First-principles data

compound & system & method & remark & result \\
\hline
amorphous InGaZnO4 (cooled at 270 K/ps) & In atom (bonded to 6 O; 3.34 Å from the defect) at an O vacancy (charge 0; the missing O was bonded to 1 In and 2 Ga; nearest metals Ga at 1.4 Å, Ga at 1.5 Å, In at 2.3 Å, In at 3.3 Å and In at 3.7 Å) & LAK on r2SCAN geometries & such values missed their lab check, which had only other elements; a learned potential made the glass; includes a lasting rearrangement of the glass & ¹¹⁵In quadrupolar coupling constant C_Q 211 MHz \\
amorphous 4:2:3 indium-gallium-zinc oxide & In atom (bonded to 5 O; 3.87 Å from the defect) at an O vacancy (charge 0; the missing O was bonded to 2 In, 1 Ga and 1 Zn; nearest metals In at 1.7 Å, Zn at 1.9 Å, In at 2.5 Å, Ga at 2.6 Å and Zn at 3.5 Å) & HSE06 on r2SCAN geometries & such values missed their lab check, which had only other elements; a learned potential made the glass; it may ionize in a larger cell & ¹¹⁵In quadrupolar coupling constant C_Q -281 MHz \\
amorphous 3:1:1 indium-gallium-zinc oxide & In atom (bonded to 4 O and 1 H; to 5 O without the defect; 1.99 Å from the defect) at an O vacancy holding one H (charge +1; as H on metal; the missing O was bonded to 3 In; nearest metals In at 2.1 Å, In at 2.1 Å, In at 2.1 Å, Ga at 3.5 Å and In at 3.8 Å) & HSE06 on r2SCAN geometries & such values missed their lab check, which had only other elements; a learned potential made the glass & ¹¹⁵In quadrupolar coupling constant C_Q -126 MHz \\
amorphous In$_2$O$_3$ (a-In$_2$O$_3$) & In atom (bonded to 5 O at 2.02 to 2.47 Å), non-defective cell, melt-quench realization 2 & LAK on r2SCAN geometries & such values missed their lab check, which had only other elements; a learned potential made the glass & ¹¹⁵In quadrupolar coupling constant C_Q -386 MHz \\
amorphous 2:2:1 indium-gallium-zinc oxide & In atom (bonded to 5 O; 3.66 Å from the defect) at interstitial H (charge +1; as a hydroxyl; nearest metals Zn at 2.3 Å, Zn at 2.5 Å, In at 2.7 Å, Ga at 2.9 Å and Ga at 3.0 Å) & r2SCAN & such values missed their lab check, which had only other elements; a learned potential made the glass; includes a lasting rearrangement of the glass & ¹¹⁵In quadrupolar coupling constant C_Q 332 MHz; quadrupolar asymmetry 0.52 \\
amorphous 1:3:6 indium-gallium-zinc oxide & In atom (bonded to 6 O at 2.07 to 2.30 Å), non-defective cell, melt-quench realization 2 & LAK on r2SCAN geometries & such values missed their lab check, which had only other elements; a learned potential made the glass & ¹¹⁵In quadrupolar coupling constant C_Q 254 MHz \\
amorphous In-Ga-O with In:Ga = 3:1 & In atom (with a share of the trapped electrons; neighbours O at 2.13, 2.21, 2.29 and 2.49 Å; nearest metal In at 2.88 Å; 2.21 Å from the defect) at an O vacancy (charge 0; the missing O was bonded to 3 In and 1 Ga; nearest metals In at 1.9 Å, In at 2.2 Å, In at 2.5 Å, Ga at 3.1 Å and Ga at 3.5 Å) & LAK on r2SCAN geometries & such values missed their lab check, which had only other elements; a learned potential made the glass; it may ionize in a larger cell; includes a lasting rearrangement of the glass & ¹¹⁵In quadrupolar coupling constant C_Q -270 MHz; quadrupolar asymmetry 0.07 \\
amorphous In-Zn-O with In:Zn = 5:1 & In atom (bonded to 5 O; 3.26 Å from the defect) at interstitial H (charge +1; as a hydroxyl; nearest metals Zn at 2.6 Å, In at 2.7 Å, Zn at 2.8 Å, In at 2.9 Å and In at 3.2 Å) & r2SCAN & such values missed their lab check, which had only other elements; a learned potential made the glass & ¹¹⁵In quadrupolar coupling constant C_Q -256 MHz; quadrupolar asymmetry 0.85 \\
amorphous In-Ga-Zn oxide (In:Ga:Zn = 5:1:6) & In atom (bonded to 6 O; to 5 O without the defect; 3.44 Å from the defect) at interstitial H (charge -1; as a hydroxyl; nearest metals Zn at 2.3 Å, Zn at 2.3 Å, Zn at 2.5 Å, In at 2.6 Å and Ga at 2.7 Å) & LAK on r2SCAN geometries & such values missed their lab check, which had only other elements; a learned potential made the glass; it may ionize in a larger cell; metals trap two of the electrons, and in HSE06 such forms are almost never as stable as charge +1; includes a lasting rearrangement of the glass & ¹¹⁵In quadrupolar coupling constant C_Q -302 MHz \\
amorphous 1:4:1 indium-gallium-zinc oxide & In atom (with a share of the trapped electrons; neighbours O at 2.13, 2.18, 2.20 and 2.26 Å; nearest metal Ga at 2.65 Å; 4.54 Å from the defect) at interstitial H (charge -1; as a hydroxyl; nearest metals Ga at 2.4 Å, In at 2.4 Å, Ga at 2.6 Å, Ga at 2.7 Å and Ga at 3.3 Å) & LAK on r2SCAN geometries & such values missed their lab check, which had only other elements; a learned potential made the glass; metals trap two of the electrons, and in HSE06 such forms are almost never as stable as charge +1; includes a lasting rearrangement of the glass; the sign means little, as η is near 1 & ¹¹⁵In quadrupolar coupling constant C_Q -266 MHz; quadrupolar asymmetry 0.85 \\
amorphous In-Ga-O with In:Ga = 1:1 & In atom (neighbours O at 2.06, 2.09, 2.12, 2.15 and 2.39 Å; nearest metal In at 3.29 Å; 2.2 Å from the defect) at an O vacancy (charge +2; the missing O was bonded to 2 In and 1 Ga; nearest metals In at 2.2 Å, In at 2.2 Å, Ga at 2.3 Å, Ga at 3.5 Å and Ga at 3.5 Å) & r2SCAN & such values missed their lab check, which had only other elements; a learned potential made the glass & ¹¹⁵In quadrupolar coupling constant C_Q -191 MHz; quadrupolar asymmetry 0.58 \\
amorphous 2:1:2 indium-gallium-zinc oxide & In atom (bonded to 5 O; 3.55 Å from the defect) at interstitial H (charge -1; as H on metal; nearest metals Zn at 1.8 Å, In at 1.9 Å, Zn at 2.4 Å, In at 3.3 Å and Zn at 3.4 Å) & LAK on r2SCAN geometries & such values missed their lab check, which had only other elements; a learned potential made the glass; usually not the lowest form at this charge & ¹¹⁵In quadrupolar coupling constant C_Q 205 MHz \\
amorphous In-Ga-O with In:Ga = 2:1 & In atom (neighbours O at 2.06, 2.18, 2.21, 2.34 and 2.52 Å; H at 1.76 Å; nearest metal Ga at 3.25 Å; 1.76 Å from the defect) at interstitial H (charge -1; as H on metal; nearest metals In at 1.8 Å, In at 2.2 Å, Ga at 2.3 Å, In at 2.6 Å and Ga at 3.5 Å) & HSE06 on r2SCAN geometries & such values missed their lab check, which had only other elements; a learned potential made the glass; usually not the lowest form at this charge; the sign means little, as η is near 1 & ¹¹⁵In quadrupolar coupling constant C_Q -401 MHz; quadrupolar asymmetry 0.97 \\
amorphous In-Zn oxide (In:Zn = 2:1) & In atom (bonded to 6 O; 2.85 Å from the defect) at interstitial H (charge +1; as a hydroxyl; nearest metals Zn at 2.7 Å, In at 2.7 Å, In at 2.9 Å, Zn at 3.0 Å and In at 3.2 Å) & LAK on r2SCAN geometries & such values missed their lab check, which had only other elements; a learned potential made the glass & ¹¹⁵In quadrupolar coupling constant C_Q 191 MHz \\
amorphous 10:1:1 indium-gallium-zinc oxide & In atom (bonded to 5 O at 2.07 to 2.36 Å), non-defective cell, melt-quench realization 3 & r2SCAN with semicore states & such values missed their lab check, which had only other elements; a learned potential made the glass & ¹¹⁵In quadrupolar coupling constant C_Q -136 MHz \\
amorphous In-Ga-Zn oxide (In:Ga:Zn = 2:1:1) & In atom (bonded to 5 O; to 6 O without the defect; 3.33 Å from the defect) at an O vacancy holding one H (charge +1; as H on metal; the missing O was bonded to 3 In and 1 Ga; nearest metals In at 2.0 Å, Ga at 2.0 Å, In at 2.7 Å, In at 3.3 Å and Ga at 3.6 Å) & r2SCAN & such values missed their lab check, which had only other elements; a learned potential made the glass & ¹¹⁵In quadrupolar coupling constant C_Q -313 MHz; quadrupolar asymmetry 0.58 \\